Simulation summary

Q: What does r2SCAN+rVV10 with HSE06 band edges give for the SrS(100)/Si3Ge(210) [diamond structure (310)] interface?
A: The valence offset (film less substrate) is -1.70 eV and the conduction offset (film less substrate) is 0.896 eV.

Task: estimate the r2SCAN+rVV10 with HSE06 band edges result for the Ca4As2O(001)/SrTiO3(100) interface.
Answer: valence offset (film less substrate) 3.40 eV and conduction offset (film less substrate) 1.93 eV

Task: estimate the r2SCAN+rVV10 with HSE06 band edges result for the Mg2GeO4(110)/BaZrO3(110) interface.
Answer: valence offset (film less substrate) -0.395 eV and conduction offset (film less substrate) 0.175 eV

Task: estimate the r2SCAN+rVV10 with HSE06 band edges result for the AlInN2(010) [wurtzite (10-10)]/BaCu2Se2(100) interface.
Answer: valence offset (film less substrate) -1.07 eV and conduction offset (film less substrate) -0.241 eV

Task: estimate the r2SCAN+rVV10 with HSE06 band edges result for the Nd2O2Se(01-11)/PdS2(001) interface (remark: 4f levels left out).
Answer: valence offset (film less substrate) 0.0736 eV and conduction offset (film less substrate) 2.15 eV

Task: estimate the r2SCAN+rVV10 with HSE06 band edges result for the cubic C(100)/MgTiO3(10-14) interface, fit 2.
Answer: valence offset (film less substrate) 2.92 eV and conduction offset (film less substrate) 2.96 eV

Task: estimate the r2SCAN+rVV10 with HSE06 band edges result for the PbI2(0001) [4H polytype]/BaAl2O4(0001) interface.
Answer: valence offset (film less substrate) 0.274 eV and conduction offset (film less substrate) -3.16 eV

Q: What does r2SCAN+rVV10 with HSE06 band edges give for the SrZn2As2(10-11)/NaBr(100) interface?
A: The valence offset (film less substrate) is 3.47 eV and the conduction offset (film less substrate) is -0.781 eV.

Q: What does r2SCAN+rVV10 with HSE06 band edges give for the NaHF2(01-12)/Si(100) interface, fit 2?
A: The valence offset (film less substrate) is -6.29 eV and the conduction offset (film less substrate) is 2.00 eV.

Q: What does r2SCAN+rVV10 with HSE06 band edges give for Pnma GeSe(100) on I4/mmm Nd2O2Te(101) (remark: 4f levels left out)?
A: The valence offset (film less substrate) is -0.383 eV and the conduction offset (film less substrate) is -1.22 eV.

Task: estimate the r2SCAN+rVV10 with HSE06 band edges result for the SiC(110) (F-43m)/CeO2(110) interface.
Answer: valence offset (film less substrate) 1.73 eV and conduction offset (film less substrate) 0.481 eV

Q: What does r2SCAN+rVV10 with HSE06 band edges give for the RuGa2(010)/Lu2Si2O7(010) interface?
A: The valence offset (film less substrate) is 4.23 eV and the conduction offset (film less substrate) is -1.91 eV.